First-principles data

Calculations on AgCu2Br4 (I-4) with PET-OMat-S (machine-learned potential) yield a volume of 28.0 Å³/atom.
Calculations on CaCuAl (P-62m) with HISS yield a calculated band gap of 0.00 eV.
Calculations on Rb2AuH5 (I4mm) ((001) biaxial strain, ε = +1.2%) with DFT-HSE06 yield a lattice constant a of 6.070 Å, a lattice constant c of 8.918 Å, a density of 3.769 g/cm³, a mean distance to the nearest neighbour of 2.024 Å, a shortest distance from Rb to its first shell of neighbours of 3.042 Å and a longest distance from Rb to its first shell of neighbours of 3.185 Å.
With GFN1-xTB (tight binding), we obtain for GeSi7C2 (R3m) (at 2 GPa) a density of states within about 0.2 eV of the Fermi level of 0.069 states/eV per atom.